| crystal | symmetry | system | method | result |
|---|---|---|---|---|
| Lu₄NO₃ | Pm3̄m, no. 221 | - | OFR2 | D(E) averaged from about 0.2 eV below to about 0.2 eV above EF 0.279 states/eV per atom |
| Sr₂AgMg | Amm2, no. 38 | - | HSE06 | D(E) averaged from about 0.2 eV below to about 0.2 eV above EF 0.662 states/eV per atom; mean Fermi velocity ⟨vF⟩ 5.011 10⁵ m/s; Hill shear modulus 9.68 GPa; isotropic Young's modulus in the Voigt–Reuss–Hill (VRH) scheme 25.25 GPa; νH 0.304; longitudinal wave speed cL in a polycrystal 3.134 km s⁻¹ |
| Ti₂CuAl₃ | R3̄m, no. 166 | +2.25% biaxial strain in the (11-20) plane, other dimensions held | PBEsol+SOC | D(E) averaged from about 0.2 eV below to about 0.2 eV above EF 0.961 states/eV per atom; max. atomic spin moment ms 0.253 μ_B; magnitude of the largest atomic orbital magnetic moment 0.004 μ_B |
| SrIrGe₂ | R3̄m, no. 166 | +0.75% biaxial strain in the (0001) plane | HSE12s | D(E) averaged from about 0.2 eV below to about 0.2 eV above EF 0.545 states/eV per atom; mean Fermi velocity ⟨vF⟩ 4.630 10⁵ m/s; strain energy per atom 1.868 meV per atom; avg. in-plane stress (+ = tension) 1.656 GPa |